DFT results

With DFT-PBEsol, we obtain for RbMg4Bi3 in P4/mmm a lowest optical phonon at the zone centre (negative if imaginary) of 38.97 cm⁻¹, a mean lattice thermal conductivity at 300 K of 1.250 W/(m K), a lattice thermal conductivity across the c axis at 300 K of 1.665 W/(m K), a lattice thermal conductivity along the c axis at 300 K of 0.420 W/(m K) and a mean lattice thermal conductivity at 300 K with a single isotope of each element of 1.287 W/(m K).
Calculations on In2BiSe in R-3m (at the lattice parameters of In2BiTe) with PET-OMat-S (machine-learned potential) yield a lowest optical phonon at the zone centre (negative if imaginary) of 41.30 cm⁻¹.
Calculations on VGe in P213 (at the lattice parameters of RuGe) with hybrid DFT (HSE06) yield a lowest optical phonon at the zone centre (negative if imaginary) of 119.8 cm⁻¹.
With PET-MAD-S 1.6 (machine-learned potential), we obtain for HgZn2S2Te in P3m1 a lowest optical phonon at the zone centre (negative if imaginary) of 13.97 cm⁻¹.